According to r²SCAN+rVV10, MgIn2Se4 (Fd-3m) has a bulk modulus B of 61 GPa.

According to r2SCAN, BaCuSiTe3 (Pc) has a bulk modulus B of 23 GPa.

According to r2SCAN, orthorhombic CaTi2O5 (#59) has a bulk modulus B of 73 GPa.

According to r2SCAN, monoclinic LuZr2N3 (#12) has a bulk modulus B of 239 GPa.